Calculated properties

A neutral missing O atom (site 3 of 4) in triclinic Rb4CuSi2O7 in P-1 (28-atom simulation cell, with respect to the elemental phases) was studied in MACE-MPA-0+D3(BJ) (machine-learned potential), where its ΔE_f equals 5.5 eV.

Within r2SCAN, a neutral Sc antisite on the Ga site in cubic Sc2AgGa in Fm-3m (32-atom simulation cell, with respect to the elemental phases) is found to have a ΔE_f of 2.9 eV.

Within r2SCAN, a neutral missing Ag atom in tetragonal AgInGeSe4 in I-4 (35-atom simulation cell, with respect to the elemental phases) is found to have a ΔE_f of 1.3 eV.

Within PBEsol, a neutral missing N atom (site 7 of 8) in monoclinic In2GaAl5N8 in Cm (32-atom simulation cell, with respect to the elemental phases) is found to have a ΔE_f of 3.9 eV.

Within PET-OMat-S (machine-learned potential), a neutral missing Nb atom in Cr3Si-type Nb3Sb (supercell size: 32 atoms, chemical potential limit: Sb-rich) is found to have a ΔE_f of 1.6 eV.

A neutral missing Sn atom in hexagonal Zr4AuSnC2 in P-6m2 (32-atom simulation cell, with respect to the elemental phases) was studied in r2SCAN, where its ΔE_f equals 2.6 eV.

A neutral Sr vacancy (site 2 of 2) in Sr4N2BrI in R-3m (32-atom cell, from the pure elements) was studied in PBEsol, where its ΔE_f equals 4.6 eV.

A neutral Au antisite on the vanadium site in cubic V6AuSi in Pm-3 (32-atom simulation cell, with respect to the elemental phases) was studied in r2SCAN (remark: doubtful), where its ΔE_f equals 0.8 eV.

Within LDA, a neutral missing Al atom in orthorhombic In3Al2N5 in Imm2 (30-atom simulation cell, with respect to the elemental phases) (remark: doubtful: it includes the strain energy of another functional's geometry) is found to have a ΔE_f of 9.4 eV.

A neutral missing B atom in trigonal Al2GaB3N6 in P31m (36-atom simulation cell, with respect to the elemental phases) was studied in LDA (remark: doubtful: it includes the strain energy of another functional's geometry), where its ΔE_f equals 6.6 eV.

Within r2SCAN, a neutral As vacancy (site 8 of 8) in In3Ga5As8 in P1 (32-atom cell, from the pure elements) is found to have a ΔE_f of 3.1 eV.

Within PET-OMat-S (machine-learned potential), a neutral missing Ni atom (next to 8 Ni and 2 Si) in monoclinic YNi11Si in C2/m (26-atom simulation cell, with respect to the elemental phases) is found to have a ΔE_f of 1.3 eV.